Calculated properties

reaction Ru(EtCp)(dmpd)* → Ru(EtCp)* + dmpd* on Ru(0001) precovered with 0.6 (EtCp) per nm², 1.59 nm² cell, dmpd: 2,4-dimethylpentadienyl
functional: harmonic transition-state theory on r2SCAN+rVV10//rev-vdW-DF2
remark: the same calculation in rev-vdW-DF2 missed its lab check on clean surfaces' barriers; any barrier to entering the layer is left out; only an estimate, as no saddle converged; may be too fast, as any rise to the separated fragments isn't counted
log10 of the reactive uptake coefficient at 300 °C, excluding site blocking by the layer: 0.0

reaction AlH3(N(CH3)3)* → AlH3* + N(CH3)3* on Mo(110) precovered with 10.7 F per nm², A = 1.12 nm²
functional: harmonic transition-state theory on r2SCAN+rVV10//rev-vdW-DF2
remark: the same calculation in rev-vdW-DF2 missed its lab check on clean surfaces' barriers; the layer has a lower arrangement that the search missed; the barrier may be too high, as the path starts above the reactants' lowest state; the layer rearranges into a higher form than its reference, and a lower one may exist; only an estimate, as no saddle converged; may be too fast, as any rise to the separated fragments isn't counted
log10 of the reactive uptake coefficient at 300 °C, excluding site blocking by the layer: 0.0

Cl–H bond scission in adsorbed HCl on Rh(111) with a Cl precoverage of 4.0 × 10^14 cm⁻², A = 1.01 nm²
functional: harmonic transition-state theory on rev-vdW-DF2
remark: this method missed its lab check on clean surfaces' barriers; any barrier to entering the layer is left out; the saddle is mainly another motion than the bond's breaking
log10 of the reactive uptake coefficient at 300 °C, excluding site blocking by the layer: -0.1

the reaction Al(C2H5)3* → Al(C2H5)2* + C2H5* on Al-terminated θ-CuAl2(001) precovered with 21.9 Cu per nm², 1.46 nm² cell
functional: harmonic transition-state theory on RPBE//rev-vdW-DF2
remark: the layer has a lower arrangement that the search missed; the surface itself rearranges; counts from the reactant's rearranged layer; the layer is metastable; may be too fast, as any rise to the separated fragments isn't counted
log10 of the reactive uptake coefficient per gas-surface collision at T = 300 °C: -6.6

H<sub>2</sub>O* → OH* + H* on Ir(111) already carrying 13.6 × 10¹⁴ F adatoms/cm², A = 1.03 nm²
functional: harmonic transition-state theory on rev-vdW-DF2
remark: this method missed its lab check on clean surfaces' barriers; any barrier to entering the layer is left out
log10 of the reactive uptake coefficient at 300 °C, excluding site blocking by the layer: -2.1

reaction Ni(acac)2* → Ni(acac)* + acac* on Al/Ni-terminated NiAl(110) precovered with 1.8 acac per nm², 1.64 nm² cell, acac: acetylacetonate
functional: harmonic transition-state theory on RPBE//rev-vdW-DF2
remark: DFT didn't follow the whole path; may be too fast, as any rise to the separated fragments isn't counted
log10 of the reactive uptake coefficient at 300 °C, excluding site blocking by the layer: -22.1

hydrogen transfer from adsorbed SiH<sub>2</sub>Br<sub>2</sub> to the Si-terminated (10-11) surface of hexagonal MoSi<sub>2</sub> to form adsorbed SiHBr<sub>2</sub>
functional: harmonic transition-state theory on RPBE//rev-vdW-DF2
remark: the saddle is mainly another motion than the bond's breaking; further bonds break past the saddle
log10 of the reactive uptake coefficient per gas-surface collision at T = 300 °C: -9.4